Simulation summary

formula & symmetry & case & method & remark & result \\
\hline
gas-phase Zn(C2H5)2 + BH3 ligand-exchange product complex before dissociation into ZnH(C2H5) and BH2CH2CH3 & - & singlet & r2SCAN-D4//ωB97X-D3(BJ) & not checked against measurements & enthalpy at 298 K relative to the separated reactants -166.3 kJ/mol \\
4H-CSi & - & H interstitial next to a vacancy on the Si sublattice (H_i–V_Si), 4H polytype, charge -2, C1 but nearly Cs symmetry, local vibrational mode: the 2nd highest of 3, a bend or wag of H across its bond to C & RPBE at r2SCAN's lattice & - & harmonic wavenumber 1000 cm-1 \\
non-crystalline TiO2 with 4.1 surface OH groups per square nanometer & - & butanal adsorbed, 1.46 nm² cell & rev-vdW-DF2//r2SCAN+rVV10 & not checked against measurements; one patch of a glass that a learned potential made & molecular adsorption energy (negative if bound) -1.04 eV \\
a-InZnO (In:Zn = 5:1) & - & O atom (neighbours In at 2.05 Å (which has 5 O), In at 2.06 Å (5 O), In at 2.14 Å (5 O)), defect-free, quenched sample 2 & HSE06 ΔSCF on r2SCAN geometries & not checked against measurements; a learned potential made the glass & core-level O 1s binding-energy shift (relative to its element's mean in the defect-free film) -0.21 eV \\
B migration toward the Ni/Si-terminated (111) face of NiSi from just beneath it & - & axes b < a < c, 1.3 B atoms/nm², from its most stable site 2.15 to 4.3 Å deep to that up to 2.15 Å deep & rev-vdW-DF2 & not checked against measurements; rough, as the saddle is mainly a motion of other atoms; the saddle leads to a state with a displaced host atom & zero-point correction to the barrier -0.02 eV; rate prefactor (300 °C) 7.6e+12 s⁻¹ \\
a-GaZnO (Ga:Zn = 1:1) & - & O atom (of a hydroxyl; neighbours Ga at 1.85 Å (which has 4 O), Ga at 1.88 Å (4 O); H at 1.028 Å; 1.03 Å from the defect) at interstitial H (charge +1; as a hydroxyl; nearest metals Ga at 2.4 Å, Ga at 2.5 Å, Ga at 2.5 Å, Zn at 2.6 Å and Zn at 2.7 Å) & DFT-r2SCAN & such values missed their lab check; a learned potential made the glass & quadrupole coupling C_Q of ¹⁷O 6.49 MHz; field-gradient asymmetry η 0.25 \\
S on the Ni site at the Σ11 (113)[1-10] symmetric tilt grain boundary in fluorite NiSi2 & - & one solute atom per 0.72 nm² & DFT-r2SCAN & not checked against measurements & Rice-Wang change in the work of separation per solute atom (negative if embrittling) (solute left where the cleavage finds it) -2.07 eV; change in the work of separation per area (solute left where the cleavage finds it) -0.46 J/m²; free-surface segregation energy from a substitutional site in bulk NiSi2 (negative if bound) (solute left where the cleavage finds it) -4.05 eV \\
cassiterite (O2Sn) & - & Rh atom occupying a Sn lattice site (Rh_Sn) & DFT-HSE06 & less sure for a partly filled d or f shell; the host's gap may be too narrow & transition level above valence band (+1/0) 0.97 eV; transition level below conduction band (+1/0) 1.89 eV; transition level above valence band (0/-1) 2.18 eV; transition level below conduction band (0/-1) 0.68 eV \\
Si2Ti & Fddd & one C atom captured by the Si monovacancy, C next to 3 Si and 1 Ti & DFT-r2SCAN & - & vibrational energy ħω of C in the fixed host (lowest of three modes) 38 meV; vibrational energy ħω of C in the fixed host (middle of three modes) 59 meV; vibrational energy ħω of C in the fixed host (highest of three modes) 75 meV \\
bare Co(0001) slab & - & surface Co atom (bonded to 9 Co, and to C of the adsorbate; level with the adsorbate-free surface's top heavy atom) beside reacted PhSH (split into C6H5S (on Co) and H (on Co)), coverage 1.19 per nm² & PBEsol ΔSCF on r2SCAN+rVV10 geometries & its lab check passed, but had no case like this; other products may be lower; about the mean of a spin-split line & core-level Co 2p3/2 binding-energy shift (relative to the substrate's own line) -0.19 eV \\
gas-phase dissociative ionization e⁻ + TiCp2Me → TiCpMe⁺ + Cp + 2 e⁻ & - & - & r2SCAN-D4//ωB97X-D3(BJ) & not checked against measurements & thermochemical threshold energy at 0 K 10.05 eV \\
amorphous InGaZnO4 & - & Ga atom (bonded to 4 O; 3.70 Å from the defect) at interstitial H (charge -1; as H on metal; nearest metals In at 1.9 Å, In at 1.9 Å, Ga at 2.8 Å, Ga at 2.8 Å and Zn at 3.2 Å) & DFT-r2SCAN & not checked against measurements; a learned potential made the glass; usually not the lowest form at this charge; includes a lasting rearrangement of the glass; without the cell's charged background, about 0.2 eV higher per unit of positive charge; with the core hole its sign may differ & initial-state Ga 1s binding-energy shift (relative to its element's mean in the defect-free film) -0.02 eV; initial-state Ga 1s binding-energy shift (relative to the same atom without the defect) -0.10 eV \\
gaseous Ru(C4H6)(CO) & - & name: (butadiene)(carbonyl)ruthenium & r2SCAN-D4//ωB97X-D3(BJ) & not checked against measurements & vertical ionization energy 7.59 eV; adiabatic ionization energy 7.11 eV; vertical electron affinity 0.64 eV; adiabatic electron affinity 1.01 eV; anion vertical detachment energy 1.20 eV \\
a-GaZnO (Ga:Zn = 5:1) & - & O atom (bonded to 2 Ga and 1 Zn; 3.32 Å from the defect) at an O vacancy (charge +2; the missing O was bonded to 1 Ga and 2 Zn; nearest metals Ga at 2.3 Å, Zn at 2.9 Å, Ga at 2.9 Å, Zn at 2.9 Å and Ga at 3.3 Å) & LAK on r2SCAN geometries & such values missed their lab check; a learned potential made the glass & quadrupole coupling C_Q of ¹⁷O 5.23 MHz \\
W(110) (clean surface) & - & bis(ethylbenzene)molybdenum adsorbed on a full inhibitor layer of aniline (bound by aniline → C6H6N* + ½ H2; 2.0 per nm²), less one molecule per cell,, 1.48 nm² cell, gas at 10 Pa & transition-state theory on r2SCAN+rVV10 & not checked against measurements; a structure isn't fully relaxed; with estimated vibrations & log10 of the equilibrium fractional coverage by the intact molecule, ignoring reactions (250 °C) 0.0 \\
amorphous In-Zn oxide (In:Zn = 1:2) & - & O atom (bonded to 1 In and 3 Zn at 1.91 to 2.21 Å), defect-free, quenched sample 2 & r2SCAN with semicore states & such values missed their lab check; a learned potential made the glass & quadrupole coupling C_Q of ¹⁷O 4.79 MHz \\
gaseous Ge(OH)(Me-amd)⁺ & - & doublet, cation of: (N,N'-dimethylacetamidinato)(hydroxo)germanium & ωB97X-D3(BJ) & - & zero-point energy 3.972 eV \\
amorphous Si3N4, surface groups: 4.3 NH2/nm² + 4.3 NH/nm² & - & reaction N-H* + Ru(tmm)(CO)3 → N-Ru(CO)3(tmm·H)* (Ru(tmm)(CO)3 = tricarbonyl(trimethylenemethane)ruthenium) at a full inhibitor layer of pivalic acid (bound by tBuCOOH + NH2* → C5H9O2* + NH3; 3.4 per nm²), less one molecule per cell,, 1.16 nm² cell & rev-vdW-DF2//r2SCAN+rVV10 & not checked against measurements; its edge-sharing tetrahedra may be unusually reactive; one patch of a glass that a learned potential made; the slab has a lower form & reaction energy (from the separated reactants to the adsorbed products) 1.40 eV \\
non-crystalline HfO2 with 6.7 surface OH groups per square nanometer & - & reaction O-[C3H9Si]* + Hf(NMe2)4 → O-Hf(NMe2)3* + [C3H9Si]NMe2 (Hf(NMe2)4 = tetrakis(dimethylamido)hafnium) at a full inhibitor layer of chlorotrimethylsilane (bound by SiMe3Cl + H* → SiC3H9* + HCl; 2.5 per nm²), 1.19 nm² cell, gas at 10 Pa & transition-state theory on r2SCAN+rVV10 & not checked against measurements; an unconfirmed saddle; one patch of a glass that a learned potential made; other bonds change too; with estimated vibrations & log10 of the prefactor of the reaction from the adsorbed state in s⁻¹ (250 °C) 7.3; log10 of the rate constant of the reaction from the adsorbed state in s⁻¹ (250 °C) -10.3 \\
wurtzite AlN & P63mc & Cl on N's site, neutral, Cl relaxed off the site, 1e20 defects/cm³ & HSE06 (partly with r2SCAN force constants) + T-matrix and Boltzmann transport & the same calculation in r2SCAN missed its lab check; the change in the bonds probably reaches beyond the atoms calculated & mean phonon-defect scattering rate from the mass change alone (2 THz) 0.076 ns⁻¹; mean phonon-defect scattering rate from the mass change alone (3 THz) 0.42 ns⁻¹; mean phonon-defect scattering rate from the mass change alone (4 THz) 1.5 ns⁻¹; mean phonon-defect scattering rate from the mass change alone (6 THz) 13 ns⁻¹; mean phonon-defect scattering rate from the mass change alone (8 THz) 28 ns⁻¹; mean phonon-defect scattering rate from the mass change alone (12 THz) 19 ns⁻¹ \\
BH2OC(CH3)(CHC(CH3)(O)) on Mo(321) & - & - & rev-vdW-DF2 & this method missed its lab check on binding energies & harmonic free energy of adsorption at 10 Pa (200 °C) -2.21 eV; harmonic free energy of adsorption at 10 Pa (300 °C) -1.90 eV; harmonic free energy of adsorption at 10 Pa (400 °C) -1.60 eV \\
Ru(0001), with a quarter layer of O in hcp hollows (2×2) & - & Pt atom (in C8H13Pt; bonded to 7 C, and to 2 Ru of the surface) of the adsorbed product of the step Pt(MeCp)Me3 → Pt(MeCp)Me2* + Me*, coverage 0.99 per nm² & RPBE ΔSCF on r2SCAN+rVV10 geometries & not checked against measurements; the product may have lower forms; less sure for a transition metal in a compound & core-level Pt 4f7/2 binding-energy shift (relative to Pt bonded to 8 C in gaseous Pt(MeCp)Me3, after adding the adsorbate-free surface's work function) -1.15 eV \\
amorphous In-Zn oxide (In:Zn = 2:1) & - & random atom, defect-free & r2SCAN ΔSCF & not checked against measurements; a learned potential made the glass & core-level O 1s binding-energy shift (relative to its element's mean in the defect-free film, highest of 16 sites) 0.36 eV; scatter (1σ) of the core-level O 1s binding-energy shift (over 16 sites) 0.25 eV; core-level O 1s binding-energy shift (relative to its element's mean in the defect-free film, mean over the 3 sites where it's bonded to 2 In and 2 Zn) -0.15 eV; core-level O 1s binding-energy shift (relative to its element's mean in the defect-free film, mean over the 3 sites where it's bonded to 3 In and 1 Zn) 0.18 eV; core-level O 1s binding-energy shift (relative to its element's mean in the defect-free film, mean over the 4 sites where it's bonded to 4 In) 0.14 eV; core-level O 1s binding-energy shift (relative to its element's mean in the defect-free film, mean over the 3 sites where it's bonded to 1 In and 3 Zn) -0.03 eV \\
van der Waals stack of 5 WSe2 sheets in the order AbA, BaB, AcA, BaB, AbA & - & sites lettered from the bottom, anions in capitals & optB86b-vdW & not checked against measurements & valence band maximum relative to the vacuum above -5.030 eV; conduction band minimum relative to the vacuum above -3.961 eV \\
gaseous GeF4(NH3) & - & name: amminetetrafluorogermanium & binary-encounter-Bethe (BEB) theory on Hartree-Fock orbitals with an ωB97M-V threshold & not checked against measurements & total electron-impact ionization cross section at 200 eV 7.90 Å²; total electron-impact ionization cross section at 500 eV 5.19 Å²; total electron-impact ionization cross section at 1000 eV 3.30 Å² \\
amorphous multicomponent oxide with In, Ga and Zn cations in a mole ratio of 2:3:1 & - & O atom (bonded to 1 In and 2 Ga; 2.55 Å from the defect) at interstitial H (charge +1; as a hydroxyl; nearest metals Ga at 2.6 Å, In at 2.6 Å, Ga at 2.7 Å, In at 2.8 Å and In at 3.0 Å) & DFT-r2SCAN & not checked against measurements; a learned potential made the glass; without the cell's charged background, about 0.2 eV higher per unit of positive charge; with the core hole its sign may differ & initial-state O 1s binding-energy shift (relative to its element's mean in the defect-free film) -0.23 eV; initial-state O 1s binding-energy shift (relative to the same atom without the defect) -0.28 eV \\
gaseous GeMe2(NH2) & - & name: amidodimethylgermanium & ωB97M-V without VV10//ωB97X-D3(BJ) & - & dipole moment 0.39 D \\
SiH2Cl2 + Al(C2H5)3 → SiHCl2CH2CH3 + AlH(C2H5)2 (gas-phase ligand exchange) & - & - & ωB97X-D3(BJ) & - & Si-H distance (reacting bond in the first reactant) 1.47 Å; Si-H Mayer bond order (reacting bond in the first reactant) 0.94; Hirshfeld charge on the Si in the first reactant 0.35 e; Al-C distance (reacting bond in the second reactant) 1.96 Å; Al-C Mayer bond order (reacting bond in the second reactant) 1.03; Hirshfeld charge on the Al in the second reactant 0.57 e \\
Si-doped t-ZrO2 (P42/nmc, 6.25% Si on cation sites) & - & stress-free, one quasi-random Zr30Si2O64 cell & DFT (LDA) & the same calculation in r2SCAN+rVV10 missed its lab check & energy relative to the polar Pca21 phase -49.7 meV per formula unit \\
*MoO2I → *MoOI + *O on t-MoSi2(112) (tetragonal phase, Si-terminated) & - & - & r2SCAN+rVV10//rev-vdW-DF2 & this method puts whole depositions too far uphill; the surface itself rearranges & reaction energy (each species adsorbed separately) -0.10 eV \\
amorphous multicomponent oxide with In, Ga and Zn cations in a mole ratio of 1:3:2 & - & Zn atom (bonded to 4 O; 3.11 Å from the defect) at an O vacancy holding one H (charge -1; as H on metal; the missing O was bonded to 2 Ga and 1 Zn; nearest metals Zn at 1.2 Å, Ga at 1.8 Å, Ga at 2.2 Å, Zn at 3.1 Å and Zn at 3.6 Å) & HSE06 on r2SCAN geometries & such values missed their lab check; a learned potential made the glass; metals trap two of the electrons, and in HSE06 such forms are almost never as stable as charge +1; includes a lasting rearrangement of the glass & quadrupole coupling C_Q of ⁶⁷Zn 28.6 MHz \\
non-crystalline SiO2 with 4.1 surface OH groups per square nanometer & - & reaction O-H* + Hf(NMe2)4 → O-Hf(NMe2)3* + HNMe2 (Hf(NMe2)4 = tetrakis(dimethylamido)hafnium) at a full inhibitor layer of butyl(dimethylamino)dimethylsilane (bound by SiMe2(nBu)(NMe2) + H* → SiC6H15* + C2H7N; 2.1 per nm²), less one molecule per cell,, 1.45 nm² cell, gas at 10 Pa & transition-state theory on ωB97M-V//r2SCAN+rVV10 & not checked against measurements; from a constrained structure, not a true saddle; one patch of a glass that a learned potential made; the slab has a lower form; with estimated vibrations & Arrhenius activation energy of the reaction from the adsorbed state (250 °C) 0.07 eV; log10 of the rate constant of the reaction from the adsorbed state in s⁻¹ (250 °C) 9.2; log10 of the reverse rate constant in s⁻¹ (250 °C) 1.3; log10 of the reaction probability per collision (250 °C) -0.2 \\